Simulation summary

[PET-MAD-S 1.6 (machine-learned potential)] Sr6CN2S in P4/mmm, #123: V/N = 25 Å³ per atom
[PET-OMat-S (machine-learned potential)] Mg3MnO4 in Pm-3m: V/N = 10 Å³ per atom